* a-In–Ga–Zn–O with cation ratio In:Ga:Zn = 4:1:1, O atom (bonded to 3 In at 2.13 to 2.20 Å), quenched, defect-free, sample ID 4: LAK on r2SCAN geometries (remark: such values missed their lab check; a learned potential made the glass) ¹⁷O quadrupole coupling constant (C_Q) 1.75 MHz
* α-cristobalite SiO2(101) with 4.9 single silanols per nm², gain peak (mostly the O-H stretch of weakly hydrogen-bonded OH bonded to Si; the 3rd highest in wavenumber of 4 such) in the infrared difference spectrum (after less before, reacting groups only, field normal to the surface, 20 cm-1 line width) of the step O-H* + MoOCl4 → O-MoOCl3* + HCl, 1.6 nm² cell: r2SCAN+rVV10 (remark: such values missed their lab check in r2SCAN+rVV10; the product may have lower forms) vibrational frequency in the harmonic approximation 3729 cm^-1
* Al(CH3CH(CH2)CH3)2(CH3) adsorbed on Al-terminated Al3Ta(110): rev-vdW-DF2 (remark: a bond is so stretched that an adsorbate may be little more than its pieces) ΔZPE of adsorption 0.01 eV, net Bader charge of the adsorbate -1.04 e, adsorbate-induced work function change, one adsorbate per 1.86 nm² -0.24 eV, highest-frequency harmonic mode of the adsorbate 3000 cm^-1
* Ni2Al3 [P-3m1], interstitial H, most stable site, H next to 1 Ni and 1 Al: r²SCAN smallest ħω of the three localized H modes in a rigid host lattice 75 meV, second-lowest of the three local vibrational mode energies of H (host atoms fixed) 102 meV, highest vibrational mode energy ħω of H (host atoms fixed) 217 meV